We ran CHGNet 0.3.0 (machine-learned potential) on monoclinic Rb4TiVF10 in C2/m, #12 and found that its frequency of the highest optical mode at Γ in the computed cell is 506.5 cm-1 and its energy relative to the composition-weighted average of Rb2TiF5 and Rb2VF5 in their Immm forms is -29.86 meV per atom.

When a two-dimensional (2D) nanosheet of arsenic selenide (As2Se3) is calculated with r2SCAN+D3(BJ)-ATM, the CBM depth below vacuum is 4.5 eV.

We ran HSE12 on a neutral vacant vanadium site in monoclinic VSbO5 in C2/c, #15 (periodic cell with 28 atoms) and found that its calculated largest energy gap near the Fermi level is 3.651 eV, its calculated energy gap between occupied and unoccupied states is 3.651 eV, its total magnetic moment per cell is 3 μB and its largest on-site spin moment is 0.857 μB.

When orthorhombic Mg3Au2In in Pmc21, #26 is calculated with GGA-PBEsol, the near-Fermi-level density of states (DOS, window half-width ≈ 0.4 eV) is 0.299 states/eV per atom, the Hill shear modulus is 19.48 GPa, the VRH Young's modulus is 52.79 GPa, the isotropic Poisson ratio (VRH) is 0.355, the longitudinal acoustic velocity (polycrystalline average) is 3.226 km/s and the aggregate shear-wave velocity V_S is 1.530 km/s.

When a neutral Bi interstitial in CaLa2Bi9 in P4/mmm (24-atom cell) is calculated with HSE (remark: doubtful), the near-Fermi-level density of states (DOS, window half-width ≈ 0.4 eV) is 0.391 states/eV per atom.

When neutral germanium on the carbon site in monoclinic Ge5Si2C in Pm, #6 (32-atom simulation cell, with respect to the elemental phases) is calculated with PET-MAD-S 1.6 (machine-learned potential), the E_form is -2.2 eV.

When the (001) surface of tetragonal tin(II) sulfide (SnS) in P4/nmm, #129 (slab thickness = 5.7 Å) is calculated with r²SCAN, the CBM depth below vacuum is 3.0 eV. Experimentally, SnS (Pnma) has an electron affinity of 3.65 eV (single crystal, 300 K, XPS and IPES).

We ran HSE on a neutral vacant tin site (next to 5 Se and 1 Te) in monoclinic Sn2Ge3Se4Te in Cm, #8 (30-atom simulation cell, with respect to the elemental phases) (remark: doubtful: it includes the strain energy of another functional's geometry) and found that its E_form is 0.4 eV.

We ran GGA-PBEsol on the (100) surface of HfTiSi in P4/nmm (11.2 Å film) and found that its E_surf is 2.5 J/m².

When Er substituting for Al in Al2O3 in Pbcn (1 in 16) is calculated with B1WC, the calculated energy gap between occupied and unoccupied states is 5.497 eV, the total magnetic moment per cell is 3 μB and the largest on-site spin moment is 2.944 μB.

When the (001) surface of cubic PdHg in P213, #198 (slab thickness = 5.2 Å) is calculated with SevenNet-l3i5 (machine-learned potential), the E_surf is 0.7 J/m².

When hexagonal tungsten(VI) oxide in P63/mcm, #193 is calculated with rSCAN (remark: doubtful: it includes the strain energy of another functional's geometry), the formation energy from the elements is -2.3 eV atom⁻¹. When WO3 (yellow, P21/c) is measured, the formation enthalpy is -840 kJ/mol (298 K).

When the (11-20) surface of hexagonal SrZnGa in P63/mmc, #194 (slab thickness = 6.8 Å) is calculated with HISS+SOC, the calculated electronic band gap is 0.0 eV.

When a ruthenium-for-iron substitution in hexagonal NbFeB4 in P6/mmm, #191 (1/4 substitution) is calculated with LDA, the near-Fermi-level density of states (DOS, window half-width ≈ 0.4 eV) is 0.379 states/eV per atom.

We ran r2SCAN+rVV10 on monoclinic TiSn4S5Se5 in Cm, #8 and found that its orientationally averaged effective hole mass (harmonic average) is 0.471 m_0.

We ran MACE-MPA-0 (machine-learned potential) on a neutral vacant cobalt site in cubic Sc2CoGa in Fm-3m, #225 (32-atom simulation cell, with respect to the elemental phases) (remark: not the ground state) and found that its E_form is 0.9 eV.

We ran MACE-MPA-0 (machine-learned potential) on tetragonal Ti3Rh2Pd in P4/mmm, #123 (remark: without LO-TO splitting) and found that its highest-frequency Γ mode without LO–TO splitting is 258 cm-1.

When tetragonal Ca5Pd4Ag in P4/mmm, #123 is calculated with HSE12s, the calculated electronic band gap is 0.0 eV.

We ran mBEEF on monoclinic La3YSc2O6 in C2/m, #12 and found that its near-Fermi-level density of states (DOS, window half-width ≈ 0.4 eV) is 0.333 states/eV per atom.

We ran r²SCAN on orthorhombic AgBiSF2 in Cmcm, #63 and found that its volume is 20 Å^3/atom.

When the (101) surface of Pu2Pd2In in P4/mbm (6.9 Å film) is calculated with GGA-PBEsol (remark: not the ground state), the average nearest-neighbor distance is 2.783 Å, the extent of the slab's atomic coordinates along the surface normal is 5.918 Å and the min. internuclear distance is 2.736 Å.

When a neutral oxygen interstitial defect in hexagonal Ta4VN5 in P-6m2, #187 (periodic cell with 40 atoms) is calculated with GGA-PBEsol, the near-Fermi-level density of states (DOS, window half-width ≈ 0.4 eV) is 0.136 states/eV per atom.

When monoclinic AgCrO3F in C2/m, #12 is calculated with HSE06+D3, the calculated electronic band gap is 3.2 eV.

We ran HSEsol on monoclinic La2HfO5 in C2/c, #15 and found that its calculated largest energy gap near the Fermi level is 4.775 eV and its calculated energy gap between occupied and unoccupied states is 4.775 eV.